First-principles data

| crystal | case | theory | remark | Hf 4f7/2 BE (vs. E_vac of the adsorbate-free surface, one-point calibration to experiment) [eV] |
|---|---|---|---|---|
| fluorinated (001) surface of monoclinic HfO2 with a bridging F coverage of 7.6 nm⁻² | surface Hf atom (bonded to 4 O and 2 F, and to N of the adsorbate; 1.0 Å below the adsorbate-free surface's top heavy atom) beside intact adsorbed HNMe2, at a coverage of 0.95/nm² | HSE06 ΔSCF on r²SCAN+rVV10 geometries | its lab check passed, but had no case like this; one of several forms of this termination; the surface is metastable, as it has a lower form; its calibration, in a metal, may not carry over; less sure for a transition metal in a compound | 22.57 |